{"formula": "V3W", "sg": "Cmcm", "case": "(001) surface, 6.4 Å film", "xc": "PET-OMAD-S (machine-learned potential)", "γ_surf [J/m²]": 2.80}
{"formula": "CrGa5Ti6(001) slab", "sg": "Immm", "case": "6.0 Å film", "xc": "SevenNet-0 (machine-learned potential)", "γ_surf [J/m²]": 1.43}
{"formula": "TaH2", "sg": "Fm-3m", "case": "(111) surface, 15.6 Å film", "xc": "r2SCAN+SOC", "γ_surf [J/m²]": 1.04}
{"formula": "Au2SnBi", "sg": "Pmmn", "case": "(100) surface, 8.8 Å film", "xc": "GGA-PBEsol", "γ_surf [J/m²]": 0.71}